crystal & symmetry & system & theory & result \\
\hline
NaMgSb & P4/nmm, tetragonal & - & r²SCAN+rVV10 & net magnetic moment 0.00 μB per atom \\
NiAlF7 & P2_1/c, monoclinic & - & r2SCAN & formation energy -2.57 eV per atom \\
BiIr2O6 & P-31m, trigonal & - & r2SCAN & net magnetic moment 0.00 μB per atom \\
Hf12Re5Os4Ag5 & Cmmm, orthorhombic & - & r2SCAN & bulk modulus 186 GPa \\
NiPtAl2 & Fm-3m, cubic & - & r2SCAN & density 9.71 g/cm³; energy above competing phases 40 meV/atom; cohesive energy 5.23 eV/atom; states at Fermi level 0.37 per eV per atom \\
Ba2CaH6 & Cmce & - & r2SCAN & formation energy -0.57 eV per atom \\
Be2InTaN4 & I-42m, tetragonal & (110) slab & r²SCAN+rVV10 & ionization potential 5.93 eV \\
Ba3ZnRuIrO9 & P-3m1, trigonal & - & r²SCAN+rVV10 & bulk modulus 124 GPa \\
Li6BaCa3P2N8 & P-3m1, trigonal & (20-21) slab & r2SCAN & ionization potential 2.79 eV \\
Na2TiGeO5 & P4/nmm, tetragonal & - & HSE06 & theoretical band gap 5.37 eV \\
Tl2ZrSnS4 & C2/c, monoclinic & - & r²SCAN+rVV10 & net magnetic moment 0.00 μB per atom \\
TiTa5C4 & C2/m, monoclinic & copper dissolved at low concentration & r2SCAN & heat of solution of Cu 2.35 eV; heat of solution of Cu at saturation 2.35 eV; change of volume by one atom of Cu -2.6 Å³; excess of the heat at saturation over that from the element 0.00 eV \\
ScAu2Ga & P63/mmc & - & r2SCAN & volume 18.4 Å³ per atom \\
VBO4 & I-4, tetragonal & - & r²SCAN+rVV10 & theoretical band gap 3.33 eV \\
LiZnBeAlS4 & P2_1, monoclinic & - & r2SCAN & volume 18.1 Å³ per atom \\
RbSc4TaB8O2 & R-3m & - & r²SCAN+rVV10 & density 5.42 g/cm³; energy above competing phases 76 meV/atom; cohesive energy 6.54 eV/atom; states at Fermi level 0.16 per eV per atom \\